First-principles data

| Crystal | System | Theory | Remark | Result |
|---|---|---|---|---|
| non-crystalline InGaZnO$_4$ carrying 6.9 OH per nm² of surface | surface Ga atom (bonded to 4 O, and to N of the adsorbate; 0.9 Å below the adsorbate-free surface's top heavy atom) beside intact adsorbed SiH(NMe2)3, surface concentration Γ = 0.86 nm⁻² | PBEsol ΔSCF on r2SCAN+rVV10 geometries | its lab check passed, but had no case like this; one small patch, and a learned potential made the glass; the surface is metastable, as it has a lower form; at best metastable, as a reacted form is lower | Ga 2p3/2 chemical shift referenced to the substrate's own Ga 2p3/2 line 0.20 eV |
| fluorinated β-Ga2O3(010), with 2.9 terminal F and 8.7 bridging F per nm² | surface Ga atom (bonded to 5 O and F; 2.9 Å below the surface's top heavy atom; one of 4 alike) | HSE06 ΔSCF on r2SCAN+rVV10 geometries | its lab check passed, but had no case like this; the surface is metastable, as it has a lower form | Ga 2p3/2 chemical shift referenced to the substrate's own Ga 2p3/2 line 0.08 eV |
| dried amorphous SiO$_2$ substrate with exposed, strained silicon sites and 1.4 × 10¹⁴ free OH groups per cm² | Ga atom (in C4H10Ga; bonded to 2 C, and to O of the surface) of reacted GaEt3 (split into C4H10Ga (on O) and C2H5 (on Si)), surface concentration Γ = 0.69 nm⁻² | r2SCAN ΔSCF on r2SCAN+rVV10 geometries | not checked against measurements; one small patch, and a learned potential made the glass; the surface is metastable, as it has a lower form; other products may be lower | core-level Ga 2p3/2 binding-energy shift (relative to Ga bonded to 3 C in gaseous GaEt3) 0.49 eV; initial-state part of the Ga 2p3/2 shift (relative to Ga bonded to 3 C in gaseous GaEt3) 0.91 eV; final-state (screening) part of the Ga 2p3/2 shift (relative to Ga bonded to 3 C in gaseous GaEt3) -0.42 eV |
| hydroxylated α-Al2O3(0001), with 15.3 bridging OH per nm² | Ga atom (in C2H6Ga; bonded to 2 C, and to 2 O of the surface) of the adsorbed product of the step O-H* + GaMe3 → O-GaMe2* + CH4, coverage 0.73 per nm² | r2SCAN ΔSCF on r2SCAN+rVV10 geometries | not checked against measurements; the product may have lower forms | Ga 2p3/2 BE shift vs. Ga with 3 C neighbors in gaseous Me3Ga -1.83 eV; initial-state part of the Ga 2p3/2 shift (relative to Ga bonded to 3 C in gaseous GaMe3) -1.01 eV; final-state (screening) part of the Ga 2p3/2 shift (relative to Ga bonded to 3 C in gaseous GaMe3) -0.82 eV |
| bare GaN (10$\bar{1}$0) substrate | surface Ga atom (bonded to 3 N, and to C of the adsorbate; 0.2 Å above the adsorbate-free surface's top heavy atom) beside reacted SiMe3(NMe2) (split into C4H12NSi (on Ga and N) and CH3 (on Ga)), surface concentration Γ = 1.01 nm⁻² | HSE06 ΔSCF on r2SCAN+rVV10 geometries | its lab check passed, but had no case like this; other products may be lower | Ga 2p3/2 chemical shift referenced to the substrate's own Ga 2p3/2 line 0.40 eV |